gaseous AlH2(hmds)⁻, doublet, anion of: (bis(trimethylsilyl)amido)dihydridoaluminium; ωB97X-D3(BJ); Al-H distance (center to ligand) 1.632 Å; Al-N distance 1.903 Å; H-Al-H angle 110 degrees; smallest H-Al-N angle 107 degrees; largest H-Al-N angle 109 degrees